Crystal & System & Theory & Surface energy σ [J/m²] \\
\hline
ThCr2Si2-type SrCo2Si2(0 0 1) surface & alternative slab cut, spin polarization off & GGA-PBE & 1.1 \\
tetragonal Nb4N3(0 0 1) surface & - & r²SCAN & 1.8 \\